When the N_i defect in tetragonal magnesium fluoride is calculated with HSE (remark: the guest may have taken a host atom's site; this charge state isn't settled), the nearest-neighbour distance dNN of N (neighbour: Mg), charge -2 is 1.95 angstrom.
When the V_O defect in hexagonal lanthanum oxide (P-3m1) (charge-state-specific ground-state geometry) is calculated with HSE (remark: not checked against measurements), the hydrostatic strain-induced shift in formation energy for charge state q = +2 at ΔV/V = -1.5%, with EF at the valence band maximum is 41 meV, the hydrostatic strain-induced shift in formation energy for charge state q = +2 at ΔV/V = +1.5%, with EF at the valence band maximum is -50 meV, the E_form(ε_biax = -2%) − E_form(ε_biax = 0), (001) plane, q = +2, EF = EV is 63 meV, the E_form(ε_biax = +2%) − E_form(ε_biax = 0), (001) plane, q = +2, EF = EV is 69 meV, the strain-induced shift in formation energy for charge state q = +2 with EF at the valence band maximum, uniaxial stress along [100], ε = -1% is 66 meV and the strain-induced shift in formation energy for charge state q = +2 with EF at the valence band maximum, uniaxial stress along [100], ε = +1% is 26 meV.